{"compound": "α-cristobalite SiO2(101) with 4.9 single silanols per nm²", "system": "etch step (*NH)SiF3 + H2O(g) → *NH2 + SiF3(OH)(g) (H2O breaking the last Si-N back bond), 1.63 nm² cell", "method": "transition-state theory on r2SCAN+rVV10", "remark": "this method missed its lab check on barriers; the reference surface relaxed to a lower form", "log10 of the rate of crossing the barrier in s⁻¹ (from the gas at 1 Torr, per free site, 25 °C)": -9.0, "log10 of the rate of crossing the barrier in s⁻¹ (from the gas at 1 Torr, per free site, 250 °C)": -4.5, "log10 of the rate of crossing the barrier in s⁻¹ (from the gas at 1 Torr, per free site, 600 °C)": -2.0}
{"compound": "amorphous multicomponent oxide with In, Ga and Zn cations in a mole ratio of 3:2:1", "system": "O atom (bonded to 1 In and 2 Ga; to 2 In and 1 Ga without the defect; 2.46 Å from the defect) at an O vacancy holding two H (charge 0; as two H on metals; the missing O was bonded to 2 In and 2 Ga; nearest metals Ga at 1.6 Å, Ga at 1.9 Å, In at 2.9 Å, In at 3.4 Å and In at 3.5 Å)", "method": "r²SCAN", "remark": "not checked against measurements; a learned potential made the glass; includes a lasting rearrangement of the glass; with the core hole its sign may differ", "initial-state O 1s binding-energy shift (relative to its element's mean in the defect-free film) [eV]": -0.08, "initial-state O 1s binding-energy shift (relative to the same atom without the defect) [eV]": 0.84}
{"compound": "GaF3(01-12) at its sixfold site", "system": "reaction Ga* + 3 F* + 2 CH3OH(g) → Ga vacancy + GaF(OCH3)2(g) + 2 HF(g) at a top Ga atom (originally bonded to 6 F), 2.01 nm² cell", "method": "rev-vdW-DF2//r2SCAN+rVV10", "remark": "r2SCAN+rVV10 missed its lab check on which materials etch", "overall reaction energy per atom removed [eV]": 4.04}
{"compound": "amorphous multicomponent oxide with In, Ga and Zn cations in a mole ratio of 5:1:6", "system": "O atom (bonded to 4 Zn; 3.42 Å from the defect) at interstitial H (charge -1; as a hydroxyl; nearest metals Zn at 2.6 Å, In at 2.7 Å, Ga at 2.8 Å, Zn at 2.8 Å and In at 2.8 Å)", "method": "HSE06 on r2SCAN geometries", "remark": "such values missed their lab check; a learned potential made the glass; it may ionize in a larger cell; metals trap two of the electrons, and in HSE06 such forms are almost never as stable as charge +1", "quadrupole coupling C_Q of ¹⁷O [MHz]": -2.01}
{"compound": "cleavage of the Ga-O bond in Ga(OH)2(H2O)-OSi(OH)3 (a model cluster for Ga silicate) by aqueous HF", "system": "3 further explicit waters, etchant at 1 mol/L, a path on which the metal first binds the new group", "method": "PBE0-D3(BJ)/SMD//B3LYP-D4", "remark": "this method missed its lab check; includes the metal's uptake of water; the metal may hold too few waters; forms with a further bridge, which can be much lower, were left out", "Gibbs energy of the reactant complex relative to the separated reactants (25 °C) [kJ/mol]": -19.1, "Gibbs energy of the first transition state relative to the separated reactants (Ga-F forms, 25 °C) [kJ/mol]": 9.6, "Gibbs energy of the first intermediate relative to the separated reactants (with the bond whole and a new group other than water on the metal, 25 °C) [kJ/mol]": -35.5, "Gibbs energy of the second transition state relative to the separated reactants (H transfer, 25 °C) [kJ/mol]": -4.0, "Gibbs energy of the second intermediate relative to the separated reactants (with the bond whole and a new group other than water on the metal, 25 °C) [kJ/mol]": -12.8, "Gibbs energy of the third transition state relative to the separated reactants (Ga-O breaks, 25 °C) [kJ/mol]": 0.9}
{"compound": "amorphous multicomponent oxide with In, Ga and Zn cations in a mole ratio of 3:1:1", "system": "Zn atom (bonded to 4 O; to 5 O without the defect; 2.27 Å from the defect) at an O vacancy (charge +2; the missing O was bonded to 2 In, 1 Ga and 1 Zn; nearest metals Zn at 2.3 Å, In at 2.5 Å, In at 2.7 Å, Ga at 2.9 Å and In at 3.1 Å)", "method": "r²SCAN", "remark": "not checked against measurements; a learned potential made the glass; without the cell's charged background, about 0.2 eV higher per unit of positive charge; with the core hole its sign may differ", "initial-state Zn 1s binding-energy shift (relative to its element's mean in the defect-free film) [eV]": 0.27, "initial-state Zn 1s binding-energy shift (relative to the same atom without the defect) [eV]": 0.22}
{"compound": "clean amorphous Al2O3 surface", "system": "F atom (bonded to Al of the surface) of reacted CF2 (split into CF (on Al and O) and F (on Al)), coverage 0.90 per nm²", "method": "r2SCAN+rVV10", "remark": "one small patch, and a learned potential made the glass; other products may be lower", "bond length F-Al (to the surface) [Å]": 1.66, "height above the adsorbate-free surface's top heavy atom [Å]": 1.4}
{"compound": "Ga-Zn-O in the amorphous phase (Ga:Zn at. ratio 5:1)", "system": "O atom (bonded to 3 Ga; 3.29 Å from the defect) at interstitial H (charge +1; as a hydroxyl; nearest metals Ga at 2.3 Å, Ga at 2.4 Å, Ga at 2.5 Å, Ga at 2.6 Å and Ga at 3.4 Å)", "method": "r²SCAN", "remark": "such values missed their lab check; a learned potential made the glass; includes a lasting rearrangement of the glass", "quadrupole coupling C_Q of ¹⁷O [MHz]": 6.68, "field-gradient asymmetry η": 0.06}